Computed values

crystal, space group, theory, incompressibility [GPa], measured
ordered In₀.₅Ga₀.₅P₀.₅Sb₀.₅, R3m, PBE+D3(BJ), 57, -
ordered Sn₀.₂₅Si₀.₇₅O₂, Immm, PBE, 232, -
LiZn, Pm3̄m, PET-OMat-S (machine-learned potential), 35, -
Ti, Fm-3m, SCAN, 124, Ti (P63/mmc): bulk modulus 105.1 GPa (300 K)
L12 ScPt₃, -, PBE, 200, -
PbAl₇, P4/mmm, PET-OMat-S (machine-learned potential), 55, -
CdO, Fm3̄m, PBE, 127, bulk modulus 140 GPa
Bi₂OSe₂, P4/nmm, PET-OMat-S+D3(BJ) (machine-learned potential), 66, -